Simulation summary

Within r²SCAN, the (0001) facet of 1T-titanium ditelluride (space group #164) (slab: large) is found to have an E_ads of CH3 (r2SCAN) of 1.39 eV.
Within r²SCAN, the (111) facet of scandium iridium arsenide (Sc4Ir7As6) (space group #229) is found to have an E_ads of CH3 (r2SCAN) of 0.29 eV.
Within r²SCAN, the (001) surface of Ta2ReAu (space group P4/nmm) (slab: large) is found to have an E_ads of CH3 (r2SCAN) of 0.83 eV.
The (010) facet of cobalt tin germanide (Co4Sn7Ge) (space group #38) (slab: large) was studied in r²SCAN, where its E_ads of CH3 (r2SCAN) equals 0.55 eV.
The (001) facet of Th2Ir2Pt4Ga intermetallic (space group #12) was studied in r²SCAN, where its E_ads of CH3 (r2SCAN) equals 0.92 eV.
cobalt gallium germanide (Co8Ga7Ge5) (space group #156) was studied in r²SCAN, where its E_ads of CH3 (r2SCAN) equals 0.54 eV.